Simulation summary

crystal; theory; remark; result
gas-phase dissociative ionization e⁻ + HfCp2F → HfCp2⁺ + F + 2 e⁻; PBE0-D3(BJ)//ωB97X-D3(BJ); not checked against measurements; thermochemical threshold energy at 0 K 11.96 eV
elementary step HCN* + * → CN* + H* on Mo3Si(110) with Si termination; RPBE//rev-vdW-DF2; -; "activation barrier from the adsorbed reactant 0.78 eV; energy of the transition state relative to the gas-phase reactant 0.11 eV"